Simulation summary

Compound & Space group & System & Method & Remark & Result \\
\hline
magnesia & Fm-3m, cubic & Al at the Mg position adjacent to a vacant Mg site, charge 0, spin 1/2, about Cs symmetry, nucleus: O with 6 Mg at 2.08 to 2.14 Å, 2.94 Å from the atom with the most spin, mean of 2 alike & HSE06 & HSE06, which gave the structure, may spread the hole too far; its structure isn't quite that of the measured centre & isotropic ¹⁷O hyperfine coupling a -1.90 MHz; axial ¹⁷O hyperfine coupling b (A∥ = a + 2b) -4.58 MHz; quadrupole coupling eQVzz/h of ¹⁷O -0.61 MHz; field-gradient asymmetry η 0.61; net spin on the atom (in its Voronoi cell) 0.025 electrons; net p spin on the atom (in its PAW sphere) 0.022 electrons \\
alpha-aluminum oxide & - & Pt at the Al position, charge -2, spin 1/2, about C1 symmetry, nucleus: O with 4 Al at 1.86 to 1.99 Å, 2.82 Å from the atom with the most spin & r²SCAN on HSE06 geometries & this charge is never the stable one; in a test radical the isotropic part was over 25% off the all-electron value & isotropic ¹⁷O hyperfine coupling a -3.62 MHz; axial ¹⁷O hyperfine coupling b (A∥ = a + 2b) -1.26 MHz \\
tetragonal STO & - & Tc at the Ti position, charge +2, spin 1/2, about C1 symmetry, nucleus: O with 1 Tc at 1.82 Å, 1 Ti at 2.21 Å and 2 Sr at 2.73 Å, 1.82 Å from the atom with the most spin & DD-PBE0 on HSE06 geometries & some of the distortion may be the host's own & isotropic ¹⁷O hyperfine coupling a 2.11 MHz; axial ¹⁷O hyperfine coupling b (A∥ = a + 2b) -2.12 MHz; quadrupole coupling eQVzz/h of ¹⁷O -0.91 MHz; net spin on the atom (in its Voronoi cell) -0.027 electrons \\
zirconium orthosilicate & I41/amd, tetragonal & oxygen–silicon divacancy, charge -3, spin 1/2, about Cs symmetry, nucleus: O with 1 Si at 1.62 Å and 2 Zr at 2.15 to 2.25 Å, 2.15 Å from the atom with the most spin & r²SCAN on HSE06 geometries & in a test radical the isotropic part was over 25% off the all-electron value & isotropic ¹⁷O hyperfine coupling a -34.9 MHz; axial ¹⁷O hyperfine coupling b (A∥ = a + 2b) -1.72 MHz \\
β-Ga2O3 & C2/m & Cd on Ga's site, charge +1, spin 1, on the Ga site with 6 O at a mean 2.00 Å, about Cs symmetry, nucleus: O with 2 Ga at 1.88 to 2.01 Å and 1 Cd at 2.17 Å, with the most spin, mean of 2 alike & PBEsol on HSE06 geometries & - & isotropic ¹⁷O hyperfine coupling a -7.51 MHz; axial ¹⁷O hyperfine coupling b (A∥ = a + 2b) -25.3 MHz; quadrupole coupling eQVzz/h of ¹⁷O -5.30 MHz; net spin on the atom (in its Voronoi cell) 0.328 electrons \\
monoclinic HfO2 & P21/c & La on Hf's site next to Zr on Hf's site, charge +2, spin 3/2, about C1 symmetry, nucleus: O with 1 O at 2.10 Å and 4 Hf at 2.20 to 2.45 Å, 8.04 Å from the atom with the most spin & HSE06 & - & isotropic ¹⁷O hyperfine coupling a -25.0 MHz; axial ¹⁷O hyperfine coupling b (A∥ = a + 2b) -24.3 MHz; quadrupole coupling eQVzz/h of ¹⁷O -7.16 MHz; field-gradient asymmetry η 0.06; net spin on the atom (in its Voronoi cell) 0.448 electrons; net s spin on the atom (in its PAW sphere) 0.012 electrons \\
baddeleyite (zirconium dioxide) & - & C at the O position adjacent to Ti at the Zr position, charge -1, spin 1/2, on the O site with 4 Zr at a mean 2.21 Å, about C1 symmetry, nucleus: O with 3 Zr at 2.05 to 2.17 Å, 2.98 Å from the atom with the most spin & r²SCAN on HSE06 geometries & this charge is never the stable one; in a test radical the isotropic part was over 25% off the all-electron value & isotropic ¹⁷O hyperfine coupling a -7.96 MHz; axial ¹⁷O hyperfine coupling b (A∥ = a + 2b) -3.59 MHz \\
HfZrO4 & Pc & La on Zr's site next to N on O's site, polar orthorhombic phase, Hf and Zr in alternate (001) planes, charge +1, spin 1/2, on the O site with 2 Hf and 2 Zr at a mean 2.19 Å, about C1 symmetry, nucleus: O with 2 Hf at 2.15 to 2.36 Å and 2 Zr at 2.20 to 2.36 Å, 2.54 Å from the atom with the most spin & DD-PBE0 on HSE06 geometries & - & isotropic ¹⁷O hyperfine coupling a -16.4 MHz; axial ¹⁷O hyperfine coupling b (A∥ = a + 2b) -7.34 MHz; quadrupole coupling eQVzz/h of ¹⁷O -0.57 MHz; net spin on the atom (in its Voronoi cell) 0.043 electrons \\
C-type yttria & - & Al at the Y position, charge -1, spin 1/2, on the Y site with 6 O at a mean 2.28 Å, about C1 symmetry, nucleus: O with 4 Y at 2.21 to 2.37 Å, 2.37 Å from the atom with the most spin & DD-PBE0 on HSE06 geometries & - & isotropic ¹⁷O hyperfine coupling a -16.4 MHz; axial ¹⁷O hyperfine coupling b (A∥ = a + 2b) -2.86 MHz; quadrupole coupling eQVzz/h of ¹⁷O -0.85 MHz; net spin on the atom (in its Voronoi cell) 0.057 electrons \\
wurtzite ZnO & P63mc & Li on Zn's site next to a vacancy of O, charge 0, spin 1/2, about Cs symmetry, nucleus: O with 4 Zn at 1.93 to 1.99 Å, 4.56 Å from the atom with the most spin & r²SCAN on HSE06 geometries & this charge is never the stable one; in a test radical the isotropic part was over 25% off the all-electron value & isotropic ¹⁷O hyperfine coupling a -13.4 MHz; axial ¹⁷O hyperfine coupling b (A∥ = a + 2b) -2.86 MHz \\
hexagonal lanthana & - & Al at the La position adjacent to Al at the La position, charge +1, spin 1/2, about C1 symmetry, nucleus: O with 5 La at 2.74 to 2.81 Å and 6 O at 2.96 to 3.14 Å, with the most spin & DD-PBE0 on HSE06 geometries & - & isotropic ¹⁷O hyperfine coupling a -38.5 MHz; axial ¹⁷O hyperfine coupling b (A∥ = a + 2b) -126 MHz; quadrupole coupling eQVzz/h of ¹⁷O -15.9 MHz; net spin on the atom (in its Voronoi cell) 0.886 electrons \\
rutile TiO2 & P42/mnm & Ga on Ti's site next to a vacancy of O, charge 0, spin 1/2, about C1 symmetry, nucleus: O with 3 Ti at 1.85 to 2.02 Å, 2.02 Å from the atom with the most spin & HSE06 & the defect's images may have set the spin's place & isotropic ¹⁷O hyperfine coupling a 6.53 MHz; axial ¹⁷O hyperfine coupling b (A∥ = a + 2b) -2.97 MHz; quadrupole coupling eQVzz/h of ¹⁷O 1.32 MHz; field-gradient asymmetry η 0.85; net spin on the atom (in its Voronoi cell) 0.013 electrons; net s spin on the atom (in its PAW sphere) -0.001 electrons \\
IGZO & P2/m, monoclinic & Li at the Zn position adjacent to F at an interstitial site, Ga and Zn ordered in rows, charge +1, spin 3/2, about C1 symmetry, nucleus: O with 1 Ga at 1.89 Å and 2 Zn at 2.00 to 2.02 Å, 5.77 Å from the atom with the most spin & r²SCAN on HSE06 geometries & in a test radical the isotropic part was over 25% off the all-electron value & isotropic ¹⁷O hyperfine coupling a -25.5 MHz; axial ¹⁷O hyperfine coupling b (A∥ = a + 2b) -24.6 MHz \\
alpha-quartz silicon dioxide & P3221, trigonal & Zr at the Si position adjacent to Zr at the Si position, charge -1, spin 1/2, about C1 symmetry, nucleus: O with 2 Si at 1.61 to 1.62 Å, 3.58 Å from the atom with the most spin & r²SCAN on HSE06 geometries & a lower, rearranged state exists; in a test radical the isotropic part was over 25% off the all-electron value & isotropic ¹⁷O hyperfine coupling a -13.7 MHz; axial ¹⁷O hyperfine coupling b (A∥ = a + 2b) -1.01 MHz \\
bixbyite In2O3 & Ia-3 & Al on In's site next to Zn on In's site, charge 0, spin 1/2, on the In site with 6 O at a mean 2.18 Å and the In site with 6 O at a mean 2.19 Å, about C1 symmetry, nucleus: O with 1 Al at 1.91 Å and 2 In at 2.21 to 2.23 Å, 2.61 Å from the atom with the most spin & DD-PBE0 on HSE06 geometries & a lower, rearranged state exists & isotropic ¹⁷O hyperfine coupling a -17.6 MHz; axial ¹⁷O hyperfine coupling b (A∥ = a + 2b) -18.5 MHz; quadrupole coupling eQVzz/h of ¹⁷O -2.72 MHz; net spin on the atom (in its Voronoi cell) 0.111 electrons \\
rutile SnO2 & P42/mnm & Pd on Sn's site, charge -1, spin 1/2, about C2h symmetry, nucleus: O with 1 Pd at 2.04 Å and 2 Sn at 2.05 Å, 2.04 Å from the atom with the most spin, mean of 2 alike & HSE06 & - & isotropic ¹⁷O hyperfine coupling a -20.8 MHz; axial ¹⁷O hyperfine coupling b (A∥ = a + 2b) -3.43 MHz; quadrupole coupling eQVzz/h of ¹⁷O 8.05 MHz; field-gradient asymmetry η 0.27; net spin on the atom (in its Voronoi cell) 0.017 electrons; net s spin on the atom (in its PAW sphere) 0.002 electrons \\